Relaxed structures from a DFT study of one N2 molecule on free-standing monolayer 1H-WS2 with two S vacancies, one in each face and as close as they can be

They can include metastable forms, forms that only their symmetry keeps from distorting, and reference structures, such as a clean host or a free molecule. Many lattices were held, and may come from another functional. Learned potentials proposed many of the starting structures, and made any amorphous part.

A sheet (2 N, 52 S and 27 W atoms), relaxed in r2SCAN+rVV10:
81
Lattice="14.2861 8.2481 0 -14.2861 8.2481 0 0 0 17" pbc="T T F"
S -1.543 2.672 5.621
S 1.543 2.673 5.621
S -4.751 2.776 5.62
S 4.751 2.777 5.621
S -9.553 5.549 5.622
S -6.355 5.535 5.621
S -3.165 5.504 5.62
S 0 5.498 5.622
S 3.165 5.503 5.621
S 6.355 5.535 5.624
S 9.553 5.55 5.625
S -11.227 8.298 5.621
S -7.966 8.288 5.62
S -4.762 8.282 5.623
S -1.587 8.276 5.621
S 1.586 8.276 5.621
S 4.761 8.281 5.623
S 7.966 8.287 5.621
S 11.227 8.298 5.622
S -6.344 11.037 5.623
S -0.001 11.045 5.619
S 6.344 11.035 5.621
S -3.155 11.055 5.62
S 3.154 11.054 5.619
S -1.515 13.874 5.622
S 1.515 13.874 5.62
W -1.417 0.851 7.175
W 1.417 0.85 7.174
W 0 3.639 7.176
W -6.347 3.698 7.177
W -3.154 3.659 7.176
W 3.153 3.659 7.177
W 6.347 3.698 7.179
W -4.756 6.439 7.177
W -1.585 6.43 7.176
W 1.584 6.43 7.176
W 4.756 6.439 7.178
W -11.163 6.479 7.175
W -7.954 6.456 7.177
W 7.954 6.456 7.18
W 11.163 6.48 7.177
W -9.569 9.2 7.177
W -6.36 9.199 7.177
W -3.169 9.209 7.177
W 0 9.201 7.177
W 3.169 9.208 7.177
W 6.36 9.198 7.177
W 9.568 9.2 7.177
W -4.747 11.96 7.179
W -1.563 11.987 7.177
W 1.563 11.986 7.175
W 4.747 11.96 7.176
W 0.001 14.894 7.174
S -1.543 2.672 8.729
S 1.542 2.67 8.73
S -4.75 2.776 8.734
S 4.75 2.776 8.735
S -9.555 5.55 8.731
S -6.355 5.535 8.733
S -3.165 5.504 8.733
S -0.001 5.497 8.73
S 3.163 5.503 8.734
S 6.354 5.535 8.735
S 9.555 5.551 8.733
S -11.229 8.299 8.729
S -7.966 8.288 8.734
S -4.762 8.282 8.732
S -1.587 8.275 8.733
S 1.586 8.275 8.733
S 4.761 8.283 8.732
S 7.965 8.289 8.736
S 11.229 8.3 8.73
S -6.344 11.035 8.735
S 0 11.046 8.733
S 6.344 11.036 8.733
S -3.153 11.054 8.734
S 3.153 11.054 8.733
S -1.513 13.876 8.73
S 1.514 13.875 8.729
N 13.872 8.38 11.29
N -13.648 8.074 11.381

A sheet (2 N, 52 S and 27 W atoms), relaxed in r2SCAN+rVV10:
81
Lattice="14.2861 8.2481 0 -14.2861 8.2481 0 0 0 17" pbc="T T F"
S -1.546 2.64 5.545
S 1.539 2.641 5.545
S -4.753 2.744 5.542
S 4.746 2.744 5.542
S -9.558 5.518 5.545
S -6.359 5.502 5.543
S -3.167 5.471 5.542
S -0.003 5.463 5.546
S 3.161 5.471 5.542
S 6.351 5.502 5.542
S 9.551 5.517 5.543
S -4.766 8.249 5.545
S -1.59 8.243 5.543
S 1.583 8.242 5.543
S 4.759 8.249 5.545
S -11.232 8.266 5.545
S -7.971 8.254 5.541
S 7.965 8.255 5.541
S 11.226 8.266 5.545
S -6.349 11.002 5.542
S -3.158 11.021 5.541
S -0.003 11.012 5.541
S 3.151 11.022 5.541
S 6.341 11.002 5.542
S -1.518 13.842 5.544
S 1.511 13.842 5.543
W -1.419 0.82 7.099
W 1.413 0.819 7.098
W -3.156 3.626 7.099
W -0.003 3.605 7.1
W 3.15 3.626 7.099
W -6.35 3.666 7.099
W 6.343 3.665 7.099
W -11.167 6.447 7.099
W -7.958 6.423 7.099
W -4.76 6.406 7.099
W -1.587 6.397 7.099
W 1.581 6.397 7.099
W 4.753 6.406 7.099
W 7.951 6.423 7.098
W 11.16 6.446 7.098
W -9.573 9.168 7.099
W -6.365 9.165 7.099
W -3.172 9.176 7.099
W -0.003 9.168 7.099
W 3.166 9.176 7.098
W 6.358 9.166 7.098
W 9.567 9.168 7.099
W -4.751 11.926 7.098
W 4.744 11.927 7.098
W -1.566 11.954 7.098
W 1.56 11.954 7.098
W -0.003 14.862 7.097
S -1.546 2.639 8.654
S 1.539 2.638 8.654
S -4.753 2.744 8.656
S 4.746 2.744 8.656
S -9.559 5.517 8.653
S -6.359 5.502 8.655
S -3.168 5.471 8.656
S -0.003 5.464 8.654
S 3.161 5.471 8.656
S 6.352 5.502 8.654
S 9.551 5.517 8.652
S -4.765 8.249 8.653
S -1.59 8.243 8.655
S 1.583 8.243 8.654
S 4.759 8.25 8.652
S -11.233 8.267 8.652
S -7.972 8.255 8.656
S 7.964 8.255 8.655
S 11.227 8.266 8.652
S -6.348 11.002 8.654
S -3.158 11.022 8.655
S -0.002 11.013 8.655
S 3.151 11.022 8.655
S 6.341 11.003 8.654
S -1.517 13.842 8.651
S 1.51 13.843 8.652
N -0.118 0.144 11.052
N 0.723 16.061 11.459

A sheet (2 N, 52 S and 27 W atoms), relaxed in r2SCAN+rVV10:
81
Lattice="14.2861 8.2481 0 -14.2861 8.2481 0 0 0 17" pbc="T T F"
S -1.593 2.73 6.922
S 1.593 2.73 6.923
S -4.77 2.754 6.946
S 4.77 2.754 6.946
S -9.542 5.509 6.948
S -6.358 5.504 6.94
S -3.179 5.496 6.937
S 0 5.479 6.948
S 3.179 5.496 6.937
S 6.358 5.504 6.94
S 9.542 5.509 6.948
S -4.762 8.248 6.944
S -1.588 8.238 6.94
S 1.587 8.239 6.94
S 4.762 8.248 6.944
S -11.126 8.263 6.923
S -7.938 8.254 6.937
S 7.937 8.254 6.937
S 11.126 8.263 6.922
S -6.341 11.002 6.94
S -3.17 10.996 6.937
S 0 10.988 6.946
S 3.17 10.996 6.937
S 6.341 11.003 6.94
S -1.568 13.752 6.922
S 1.567 13.752 6.923
N 0 0 7.713
W -1.634 0.944 8.499
W 1.634 0.944 8.5
W 0 3.631 8.5
W -6.361 3.672 8.5
W -3.172 3.668 8.5
W 3.172 3.668 8.5
W 6.361 3.673 8.5
W -11.142 6.433 8.5
W -7.943 6.425 8.501
W -4.765 6.412 8.501
W -1.593 6.405 8.5
W 1.592 6.405 8.501
W 4.764 6.412 8.501
W 7.943 6.425 8.5
W 11.142 6.433 8.5
W -9.524 9.162 8.501
W -6.351 9.169 8.501
W -3.171 9.164 8.501
W 0 9.152 8.5
W 3.171 9.164 8.501
W 6.35 9.169 8.501
W 9.523 9.162 8.5
W -4.751 11.915 8.5
W -1.591 11.915 8.5
W 1.59 11.915 8.5
W 4.75 11.915 8.501
W 0 14.61 8.5
N 0 0 9.284
S -1.593 2.729 10.077
S 1.592 2.729 10.078
S -4.77 2.754 10.054
S 4.77 2.754 10.054
S -9.543 5.51 10.053
S -6.359 5.504 10.061
S -3.179 5.495 10.064
S 0 5.478 10.053
S 3.178 5.495 10.064
S 6.358 5.504 10.061
S 9.542 5.51 10.053
S -4.762 8.248 10.058
S -1.587 8.238 10.061
S 1.587 8.238 10.061
S 4.762 8.248 10.059
S -11.127 8.263 10.078
S -7.938 8.254 10.065
S 7.938 8.254 10.064
S 11.126 8.263 10.077
S -6.341 11.003 10.061
S -3.17 10.996 10.064
S 0 10.989 10.054
S 3.169 10.996 10.064
S 6.341 11.003 10.061
S -1.567 13.753 10.078
S 1.567 13.753 10.078

A sheet (2 N, 52 S and 27 W atoms), relaxed in r2SCAN+rVV10:
81
Lattice="14.2861 8.2481 0 -14.2861 8.2481 0 0 0 17" pbc="T T F"
N 0.777 16.041 5.53
N -0.028 0.121 6.007
S -1.552 2.642 8.36
S 1.533 2.641 8.36
S -4.758 2.746 8.356
S 4.741 2.746 8.356
S -9.564 5.521 8.358
S -6.363 5.505 8.357
S -3.173 5.473 8.356
S -0.009 5.467 8.359
S 3.155 5.473 8.356
S 6.346 5.505 8.357
S 9.546 5.52 8.359
S -1.596 8.245 8.357
S 1.578 8.245 8.356
S -11.238 8.269 8.361
S -7.976 8.258 8.355
S -4.771 8.252 8.359
S 4.753 8.252 8.358
S 7.959 8.258 8.356
S 11.222 8.269 8.36
S -6.353 11.005 8.357
S -3.163 11.025 8.355
S -0.009 11.015 8.355
S 3.146 11.025 8.354
S 6.336 11.005 8.356
S -1.522 13.846 8.359
S 1.505 13.845 8.36
W -1.425 0.821 9.915
W 1.408 0.82 9.916
W -3.162 3.629 9.914
W -0.009 3.609 9.914
W 3.144 3.629 9.913
W -6.355 3.668 9.912
W 6.338 3.668 9.913
W -11.172 6.449 9.913
W -7.964 6.426 9.912
W -4.765 6.409 9.913
W -1.593 6.4 9.913
W 1.576 6.4 9.913
W 4.747 6.409 9.912
W 7.946 6.426 9.913
W 11.155 6.449 9.913
W -9.578 9.17 9.913
W -6.37 9.168 9.913
W -3.178 9.179 9.913
W -0.009 9.171 9.912
W 3.16 9.179 9.912
W 6.352 9.168 9.912
W 9.561 9.17 9.913
W -4.756 11.93 9.913
W 4.739 11.93 9.912
W -1.572 11.956 9.912
W 1.555 11.956 9.912
W -0.008 14.865 9.915
S -1.551 2.643 11.468
S 1.534 2.643 11.468
S 4.741 2.746 11.47
S -9.563 5.52 11.466
S -6.364 5.505 11.468
S -3.173 5.474 11.47
S -0.008 5.468 11.468
S 3.156 5.473 11.47
S 6.346 5.505 11.468
S 9.545 5.52 11.467
S -1.595 8.246 11.468
S 1.578 8.246 11.468
S -11.237 8.268 11.468
S -7.976 8.257 11.47
S -4.771 8.252 11.467
S 4.753 8.252 11.466
S 7.958 8.258 11.47
S 11.22 8.268 11.468
S -6.353 11.005 11.469
S -3.163 11.025 11.47
S -0.008 11.015 11.469
S 3.146 11.025 11.469
S 6.336 11.005 11.468
S 9.527 10.994 11.47
S -1.523 13.844 11.467
S 1.506 13.843 11.468
